First-principles data

Formula & Symmetry & Case & Method & Nearest-neighbor distance of Se on the site nearest the fault plane [Å] & Se nearest-neighbour distance far from the fault plane [Å] & Relaxation volume Ω$_{rel}$ in the bulk-like region distant from the fault [Å³] \\
\hline
Hf & P6$_{3}$/mmc, #194 & Se_Hf at the (0001) I2 stacking fault & DFT-r2SCAN & 3.039 & 3.113 & -7.2 \\